Computed values

CrPI, freestanding sheet / rSCAN / net moment: 0.67 μB/atom
MnNi₃Zn₄ (No. 123) / r²SCAN / net moment: 0.40 μB/atom
LaCeCu₂Sn₂ (No. 187), 2 + 2 superlattice / GGA-PBEsol / net moment: 0.12 μB/atom
Ta₄MoWCo₂ (No. 123), 1 + 1 superlattice / GGA-PBEsol / net moment: 0.25 μB/atom
CoNiPtCu₃ (No. 156), 1 + 1 superlattice / GGA-PBEsol / net moment: 0.36 μB/atom
CoNi2Cu3 (P3m1) / WC / net moment: 0.39 μB/atom
Ta₂MoCo (No. 225) / revPBE / net moment: 0.24 μB/atom
BiFeO₃ (No. 161) / PBE+U (remark: not the ground state) / net moment: 1.00 μB/atom; vs experimental value: BiFeO3 (perovskite): saturation moment per atom 0.01 μB (in a saturating field, 5 K, weak ferromagnetism of canted antiferromagnet, epitaxial film, SQUID magnetometry)